thermal ALD of ScSi on Sc/Si-terminated ScSi(010) (axes c < a < b) from Sc(Me-amd)3, then SiH4, doses: 10 Pa for 2 s then 100 Pa for 10 s, with 5 s purges, Me-amd: N,N'-dimethylacetamidinate by a mean-field microkinetic model on optB88-vdW//rev-vdW-DF2 (worse than guessing on published processes) (remark: this model missed its lab check; the model has no silicide that is richer in Si; the model has no sink for the precursor's carbon, so any that stays limits growth; no growth of ScSi, with solid SiC favoured; that may be false, as this functional puts deposition too far uphill; not yet steady) -> net Sc growth per cycle (400 °C) 0.00 atoms/nm²